First-principles data

Task: estimate the HSE06 result for SiGe in R3m (+1% biaxial strain in the (11-20) plane, other dimensions held).
Answer: theoretical band gap 1.00 eV
As measured, Si0.5Ge0.5 (alloy, amorphous) has an optical gap of 1.45 eV (film, hydrogenated a-Si,Ge:H, about 50 at.% Ge, glow discharge, Tauc plot).

Q: What does LDA give for ScTaB2 in Pmn21 (+1.5% biaxial strain in the (010) plane, other dimensions held)?
A: The theoretical band gap is 0.00 eV.

Q: What does r²SCAN give for cinnabar (HgS) in P3₂21 (biaxially strained by -2% in the (0001) plane)?
A: The theoretical band gap is 1.35 eV.
As measured, unstrained HgS (P3121) has a band gap of 2.0 eV (red form).

Task: estimate the RPBE result for Fe₂Mo in P6₃/mmc (remark: doubtful).
Answer: theoretical band gap 0.00 eV

Task: estimate the GGA-PBEsol result for MoCo₂ in Fd-3m (at the lattice parameters of TiCo₂).
Answer: theoretical band gap 0.00 eV

Task: estimate the PBE+D3 result for a nanosheet of GaS (at the lattice parameters of GaSe).
Answer: theoretical band gap 1.37 eV

Task: estimate the GGA-PBEsol result for rock-salt PbSe in Fm-3m.
Answer: theoretical band gap 0.17 eV
In the lab, it shows a band gap of 0.26 eV (halite, 298 K).

Q: What does r²SCAN give for alpha-MnTe in P6₃/mmc (-4.5% uniaxial strain parallel to [0001])?
A: The theoretical band gap is 0.53 eV.
Experimentally, unstrained MnTe (NiAs type, P63/mmc) has a band gap of 1.3 eV.

Task: estimate the PBE0@PBE result for orthorhombic GeS in Pnma.
Answer: theoretical band gap 2.34 eV
In the lab, it shows a band gap of 1.65 eV.

Q: What does HSE06@PBE give for a nanosheet of ordered HfS₁.₅Se₀.₅ (ε_yy = +3%, other strain components zero, y in-plane and ⊥ shortest lattice vector)?
A: The theoretical band gap is 1.91 eV.

Task: estimate the HSE06@PBE result for InGa2AlO6 in R3 (-2% uniaxial strain along [0001]).
Answer: theoretical band gap 4.09 eV

Task: estimate the vdW-DF2 result for W₂CrO₉ in Cmmm.
Answer: theoretical band gap 0.00 eV